Computed values

| Compound | Case | Method | Remark | Result |
|---|---|---|---|---|
| amorphous In-Ga mixed oxide with a molar In-to-Ga ratio of 1:5 | O atom (bonded to 3 Ga; 3.23 Å from the defect) at an O vacancy (charge +2; the missing O was bonded to 3 Ga; nearest metals Ga at 2.1 Å, Ga at 2.5 Å, Ga at 2.8 Å, Ga at 3.1 Å and Ga at 3.2 Å) | LAK on r²SCAN geometries | such values missed their lab check; a learned potential made the glass | electric quadrupole coupling constant C_Q of the O-17 nucleus 4.73 MHz |
| amorphous In-Ga-Zn oxide (In:Ga:Zn = 1:3:6) | O atom (bonded to 1 In, 1 Ga and 1 Zn; 3.78 Å from the defect) at an O vacancy holding two H (charge 0; as two H on metals; the missing O was bonded to 3 In and 1 Zn; nearest metals Zn at 2.3 Å, In at 2.3 Å, In at 2.4 Å, In at 2.5 Å and In at 3.0 Å) | LAK on r²SCAN geometries | such values missed their lab check; a learned potential made the glass | electric quadrupole coupling constant C_Q of the O-17 nucleus 4.41 MHz |
| amorphous In-Ga-Zn oxide (In:Ga:Zn = 3:2:1) | O atom (bonded to 2 In and 1 Ga; 3.02 Å from the defect) at an O vacancy (charge +2; the missing O was bonded to 4 In; nearest metals In at 2.3 Å, In at 2.4 Å, In at 2.6 Å, In at 2.7 Å and Ga at 3.3 Å) | HSE06 on r²SCAN geometries | such values missed their lab check; a learned potential made the glass; the structure isn't a minimum in HSE06 | electric quadrupole coupling constant C_Q of the O-17 nucleus 5.39 MHz |
| amorphous In-Zn mixed oxide with a molar In-to-Zn ratio of 2:1 | O atom (bonded to 4 In at 2.05 to 2.23 Å), no defects, quench #5 | LAK on r²SCAN geometries | such values missed their lab check; a learned potential made the glass | electric quadrupole coupling constant C_Q of the O-17 nucleus -1.78 MHz |
| amorphous Ga-Zn mixed oxide with a molar Ga-to-Zn ratio of 5:1 | O atom (bonded to 2 Ga and 1 Zn at 1.84 to 2.03 Å), no defects, quench #7 | r²SCAN with semicore states | such values missed their lab check; a learned potential made the glass | electric quadrupole coupling constant C_Q of the O-17 nucleus -5.50 MHz |
| amorphous InGaZnO_x (In/Ga/Zn molar ratio 1/4/1) | O atom (bonded to 3 Ga; 2.79 Å from the defect) at an O vacancy (charge +2; the missing O was bonded to 1 In and 2 Ga; nearest metals Ga at 2.6 Å, In at 2.6 Å, Ga at 2.8 Å, Ga at 3.0 Å and Ga at 3.2 Å) | DFT (r2SCAN) | such values missed their lab check; a learned potential made the glass | electric quadrupole coupling constant C_Q of the O-17 nucleus 5.08 MHz; electric field gradient asymmetry parameter 0.66 |
| amorphous In-Zn mixed oxide with a molar In-to-Zn ratio of 1:3 | O atom (bonded to 1 In and 4 Zn; 3.95 Å from the defect) at an O vacancy holding one H (charge -1; as H on metal; the missing O was bonded to 1 In and 3 Zn; nearest metals In at 1.5 Å, Zn at 1.8 Å, Zn at 1.9 Å, Zn at 2.2 Å and In at 3.3 Å) | LAK on r²SCAN geometries | such values missed their lab check; a learned potential made the glass; it may ionize in a larger cell; metals trap two of the electrons, and in HSE06 such forms are almost never as stable as charge +1; the sign means little, as η is near 1 | electric quadrupole coupling constant C_Q of the O-17 nucleus -1.55 MHz |
| amorphous InGaZnO_x (In/Ga/Zn molar ratio 2/1/3) | O atom (bonded to 2 In and 1 Zn; 2.92 Å from the defect) at interstitial H (charge -1; as a hydroxyl; nearest metals Zn at 2.6 Å, Zn at 2.6 Å, In at 2.6 Å, In at 2.8 Å and In at 2.8 Å) | LAK on r²SCAN geometries | such values missed their lab check; a learned potential made the glass; it may ionize in a larger cell; metals trap two of the electrons, and in HSE06 such forms are almost never as stable as charge +1; includes a lasting rearrangement of the glass | electric quadrupole coupling constant C_Q of the O-17 nucleus 4.65 MHz |
| amorphous In-Zn mixed oxide with a molar In-to-Zn ratio of 1:1 | O atom (bonded to 3 In and 1 Zn at 1.95 to 2.18 Å), no defects, quench #7 | LAK on r²SCAN geometries | such values missed their lab check; a learned potential made the glass; the sign means little, as η is near 1 | electric quadrupole coupling constant C_Q of the O-17 nucleus -1.52 MHz |
| amorphous In-Ga-Zn oxide (In:Ga:Zn = 5:1:6) | O atom (bonded to 1 In, 1 Ga and 1 Zn; to 2 In, 1 Ga and 1 Zn without the defect; 3.69 Å from the defect) at interstitial H (charge -1; as a hydroxyl; nearest metals Zn at 2.6 Å, In at 2.7 Å, Ga at 2.8 Å, In at 2.9 Å and In at 2.9 Å) | DFT (r2SCAN) | such values missed their lab check; a learned potential made the glass; it may ionize in a larger cell; metals trap two of the electrons, and in HSE06 such forms are almost never as stable as charge +1 | electric quadrupole coupling constant C_Q of the O-17 nucleus 3.53 MHz; electric field gradient asymmetry parameter 0.64 |
| amorphous Ga-Zn mixed oxide with a molar Ga-to-Zn ratio of 1:5 | O atom (bonded to 4 Zn; 2.61 Å from the defect) at an O vacancy holding one H (charge +1; as H on metal; the missing O was bonded to 4 Zn; nearest metals Zn at 1.6 Å, Zn at 2.0 Å, Zn at 2.1 Å, Zn at 2.9 Å and Zn at 3.5 Å) | DFT (r2SCAN) | such values missed their lab check; a learned potential made the glass | electric quadrupole coupling constant C_Q of the O-17 nucleus -1.55 MHz; electric field gradient asymmetry parameter 0.67 |
| amorphous InGaZnO_x (In/Ga/Zn molar ratio 4/1/1) | O atom (of a hydroxyl; neighbours In at 2.14 Å (which has 6 O), In at 2.21 Å (5 O); H at 0.985 Å; 0.99 Å from the defect) at interstitial H (charge -1; as a hydroxyl; nearest metals In at 2.6 Å, In at 2.7 Å, In at 2.7 Å, In at 3.0 Å and In at 3.1 Å) | LAK on r²SCAN geometries | such values missed their lab check; a learned potential made the glass; it may ionize in a larger cell; metals trap two of the electrons, and in HSE06 such forms are almost never as stable as charge +1 | electric quadrupole coupling constant C_Q of the O-17 nucleus -5.04 MHz; electric field gradient asymmetry parameter 0.57 |